{"formula": "ZnScPdNi", "sg": "F-43m, No. 216", "xc": "r2SCAN-L", "V/N [Å^3/atom]": 14.9}